First-principles data

Task: estimate the PET-OMAD-S+D3(BJ) (machine-learned potential) result for tetragonal ordered Sn$_{0.2}$Si$_{0.8}$C [I-4].
Answer: bulk modulus 204 GPa

Task: estimate the LDA (VWN) result for orthorhombic TaSi [Pnma] ([001] axis strained uniaxially by -0.5%).
Answer: near-Fermi-level density of states (DOS, window half-width ≈ 0.2 eV) 0.540 states/eV per atom

Q: What does HSE give for trigonal ordered Cd$_{0.5}$Zn$_{0.5}$S [P3m1] (biaxial ε$_{∥}$ = +1%, (0001) plane)?
A: The calculated band-gap energy is 2.3 eV.

Q: What does r²SCAN give for tetragonal CaCuSiGe$_{2}$ [I4mm]?
A: The D$_{calc}$ is 5.046 g/cm^3, the average nearest-neighbor distance ⟨d$_{NN}$⟩ is 2.552 Å, the a-axis length is 4.309 Å, the c lattice constant is 9.819 Å and the average distance from the Cu site to its 5 nearest neighbors is 2.438 Å.